Computed values

## BiSb3Te6 [Cm, no. 8], Cl atom occupying a Te lattice site (Cl_Te) (site 4 of 6), 1 in 18
PET-MAD-S 1.6+D3(BJ) (machine-learned potential) results
substitution energy: -0.62 eV

## Sr2Pb3 [P4/mbm], (100) surface, 12.6 Å film
r2SCAN+D3(BJ) results
work function: 3.10 eV

## copper indium scandium oxide Cu2InScO4 [P-3m1, no. 164], (11-20) slab, 4.9 Å film
r2SCAN+D3(BJ) results
calculated band gap: 0.68 eV

## ordered Mg0.5Zn0.5O [P3m1, no. 156], neutral Zn vacancy (V_Zn), 36-atom cell
DFT-PBE results
net spin moment of the cell: 2 μB
largest spin moment on one atom: 0.268 μB

## C14 ZrOs2
DFT-PBEsol results
density of states within about 0.4 eV of the Fermi level: 0.891 states/eV per atom

## ordered Ge0.375Si0.625 [Pmm2, no. 25], Sb atom occupying a Ge lattice site (Sb_Ge) (site 1 of 3), 1 in 12
PET-OMAD-S (machine-learned potential) results
substitution energy: 0.83 eV

## scandium indium nitride Sc5InN6 [C2/m, no. 12]
PET-MAD-S 1.6 (machine-learned potential) results
bulk modulus: 192 GPa

## ordered W0.25Mo0.75O3 [Cm, no. 8]
rev-vdW-DF2 results
energy of formation: -2.12 eV/atom

## CsRb3H4 [Pm-3m]
PBE+D3 results
static permittivity: 10.2

## TaSiAs [P4/nmm], Zr substituting for Ta, 12.5% Zr
DFT-r2SCAN results
lattice constant a: 3.513 Å
lattice constant c: 7.934 Å
mean distance from the doped site to its 9 nearest neighbours: 2.738 Å
change in volume per atom: 1.419 %

## C54 TiSi2(100) surface, 3.6 Å film
DFT-PBEsol results
surface energy: 2.20 J/m2

## vanadium molybdenum cobalt silicide V3MoCo4Si4 [P-43m, no. 215], Ga atom occupying a Si lattice site (Ga_Si) (site 2 of 2), 12.5% Ga
DFT-PBE results
remark: doubtful
density of states within about 0.4 eV of the Fermi level: 0.246 states/eV per atom

## intermetallic CaPtGa [Pnma, no. 62]
DFT (LDA) results
calculated band gap: 0.00 eV

## BiSbSe2Te [R3m, no. 160], two-dimensional crystal, 1 layer
r2SCAN+D3(BJ) results
cleavage energy: 0.33 J/m2

## HfMoSe3Te [P3m1], neutral O interstitial, 24-atom cell
rev-vdW-DF2 results
largest shift of a host atom: 0.484 Å

## bcc Fe [Im-3m, no. 229]
DFT-PBEsol results
density of states within about 0.4 eV of the Fermi level: 0.932 states/eV per atom
spin polarisation near the Fermi level: 34.91 %
largest spin moment on one atom: 2.088 μB
measured: ordered moment 2.2 μB (for Fe, polarized neutron diffraction)

## tetragonal AgGaS2, Ge atom occupying a Ga lattice site (Ge_Ga), 1 in 8
PBE+D3(BJ) results
remark: doubtful: it includes the strain energy of another functional's geometry
substitution energy: 1.79 eV

## intermetallic BaMg2Tl [Fm-3m, no. 225], Sn atom occupying a Tl lattice site (Sn_Tl), 1 in 8
SevenNet-l3i5 (machine-learned potential) results
substitution energy: -0.42 eV

## PbMg2I3Br3 [Pm, no. 6]
PBEsol+D3(BJ) results
energy of formation: -1.65 eV/atom

## SnPtS2Se2 [C2/m, no. 12], two-dimensional crystal, 2 layers
rev-vdW-DF2 results
electron affinity: 5.17 eV

## A15 Ti3Ir, Hf atom occupying a Ti lattice site (Hf_Ti), 4.17% Hf
DFT-PBEsol results
density of states within about 0.4 eV of the Fermi level: 1.264 states/eV per atom

## titanium tungsten silicide TiWSi4 [Amm2, no. 38], (010) slab, 8.4 Å film
DFT-r2SCAN results
density of states within about 0.2 eV of the Fermi level: 0.533 states/eV per atom

## rock salt NaCl(110) surface, 4.0 Å film
PBE+D3(BJ) results
calculated smallest direct gap: 4.498 eV
measured: bulk NaCl (Fm-3m): band gap 8.72 eV (from Wannier series limit, n=1 and 2 lines, optical exciton series)

## In2AlPAs2 [Cm, no. 8]
LAK results
remark: doubtful: the result may owe much to the strain of another method's geometry
hole mass (harmonic mean over directions): 0.238 m_e